We ran DFT-PBEsol on Sn_Al (site 1 of 2) in Hg3Al2S6 in R3 (1 in 6) (remark: doubtful) and found that its net spin moment of the cell is 0.343 μB and its largest spin moment on one atom is 0.067 μB. We ran WC on Bi_Sn (next to 3 S and 3 Se) in PbSn2SSe2 in P3m1 (25% Bi) (remark: doubtful) and found that its net spin moment of the cell is 0.000 μB and its largest spin moment on one atom is 0.000 μB. We ran DFT-PBEsol on As_Te in CsAuTe in Pmma (under -2.4% of biaxial strain in the (001) plane, 1 in 8) and found that its net spin moment of the cell is 0.997 μB and its largest spin moment on one atom is 0.247 μB. When a neutral K vacancy in perovskite KMgF3 in Pm-3m (35-atom cell) is calculated with DFT-PBEsol, the net spin moment of the cell is 1 μB and the largest spin moment on one atom is 0.054 μB. We ran DFT-r2SCAN on Sb_Si in YScSi2O7 in C2 (1 in 6) and found that its net spin moment of the cell is 1 μB and its largest spin moment on one atom is 0.223 μB. When a neutral B-on-P antisite in B6N5P in R3 (48-atom cell) is calculated with DFT-PBEsol, the net spin moment of the cell is 1.998 μB and the largest spin moment on one atom is 0.475 μB. We ran DFT-PBEsol on Nb_Ti[0] (next to 12 Co, 2 Nb and 2 Ti) in Ti2NbCo8Al in Pmm2 (24-atom cell) (remark: doubtful) and found that its net spin moment of the cell is 3.643 μB. When V_Zn[0] in ordered Mg0.5Zn0.5O in P-4m2 (32-atom cell) is calculated with DFT (LDA), the net spin moment of the cell is 2 μB and the largest spin moment on one atom is 0.246 μB.